Calculated properties

Compound  Case  Theory  Remark  ΔE$_B$(Zn 1s, initial state) with respect to the pristine-film Zn average [eV]  ΔE$_B$(Zn 1s, initial state) with respect to the same site in the defect-free cell [eV]
glassy InGaZnO$_4$  Zn atom (neighbours O at 1.97, 1.99, 2.02, 2.23 and 2.33 Å; nearest metal Zn at 2.78 Å; 3.89 Å from the defect) at interstitial H (charge +1; as a hydroxyl; nearest metals Ga at 2.3 Å, Ga at 2.4 Å, Zn at 2.6 Å, Zn at 2.6 Å and Ga at 2.9 Å)  DFT (r2SCAN)  not checked against measurements; a learned potential made the glass; without the cell's charged background, about 0.2 eV higher per unit of positive charge; with the core hole its sign may differ  0.08  0.60